Q: What does r²SCAN give for CaZrRh (space group P4/nmm, No. 129)?
A: The zz component of the Ca electric-field-gradient tensor in its principal axis system is -1.31 ×10²¹ V/m², the EFG asymmetry (Ca) is 0.00, the modulus of the calcium nuclear quadrupole coupling e²Qq/h is 1.29 MHz, the highest ν_NQR(Ca) is 0.276 MHz, the zz component of the Zr electric-field-gradient tensor in its principal axis system is 5.46 ×10²¹ V/m² and the EFG asymmetry (Zr) is 0.00.

Task: estimate the r²SCAN result for Li₂Cu₂TiS₄ (space group I4̄2m, No. 121).
Answer: avg. Bader vol. (Li) 3.8 Å3, avg. Bader vol. (Cu) 14.4 Å3, avg. Bader vol. (Ti) 9.5 Å3 and avg. Bader vol. (S) 31.2 Å3

Q: What does r2SCAN shifted to the HSE06 gap give for kieserite-type MgSeO₄·H₂O (space group C2/c, No. 15)?
A: The absorption threshold for vertical transitions at α = 1 μm⁻¹ is 6.70 eV, the computed energy difference ΔE (absorption onset minus band gap) is 0.82 eV, the absorption threshold for vertical transitions at α = 10 μm⁻¹ is 7.08 eV, the α_dir(589 nm) is 0.00 per μm and the ideal solar conversion efficiency of a 0.5 micron thick PV cell without phonon-assisted absorption is 0.0 %.

Task: estimate the r²SCAN result for Ti₂Rh₅Au (space group Pbam, No. 55).
Answer: formation energy from the elements -0.6 eV per atom

Q: What does r²SCAN give for Ni₆GeB₂ (space group Immm, No. 71)?
A: The smallest boron–boron separation d_min is 1.82 Å, the closest Ni–B contact distance is 2.01 Å and the closest Ni–Ge contact distance is 2.30 Å.

Q: What does HSE give for CuZnRhO4 (space group Imma)?
A: The computed E_gap is 0.1 eV.

Task: estimate the r2SCAN with spin–orbit coupling result for BaMnF₆ (space group R3̄, No. 148).
Answer: magnetocrystalline anisotropy energy per unit volume -0.022 MJ/m³, anisotropy energy E_ani -0.016 meV per magnetic atom and spin magnetisation 0.30 T

Task: estimate the r²SCAN result for Ca₃Mg₂Pt₃ (space group P6₃/mcm, No. 193).
Answer: density of states at the Fermi level with spin-orbit coupling 0.31 per eV per atom and spin-orbit-corrected cohesive energy E_coh 3.92 eV per atom

Task: estimate the r²SCAN result for Ra₂CeIrO₆ (space group Fm3̄m, No. 225).
Answer: number of electrons in occupied 2p states per O atom 4.9 and mean energy of the filled oxygen 2p states measured from the Fermi level -3.53 eV

Task: estimate the HSE result for Cu₃O₂(SeO₄) (space group Cmc2₁, No. 36).
Answer: maximum magnitude of the atomic-sphere moment μ(Cu) 0.62 Bohr magnetons

Task: estimate the r2SCAN+U result for SrCa3Mn3TiO12 (space group Amm2).
Answer: band gap pressure coefficient 24.9 meV/GPa, computed ∂Eg/∂(ln V) -4.83 eV, d ln μ/d ln V of the magnetic moment μ 0.40 and bulk modulus under hydrostatic loading 194 GPa

Q: What does r2SCAN+rVV10 give for Cu₂MgSbSe₄ (space group I4̄2m, No. 121)?
A: The zz component of the Cu electric-field-gradient tensor in its principal axis system is -1.01 ×10²¹ V/m², the EFG asymmetry (Cu) is 0.00, the modulus of the copper nuclear quadrupole coupling e²Qq/h is 5.35 MHz, the highest ν_NQR(Cu) is 2.68 MHz, the zz component of the Mg electric-field-gradient tensor in its principal axis system is -0.48 ×10²¹ V/m² and the EFG asymmetry (Mg) is 0.00.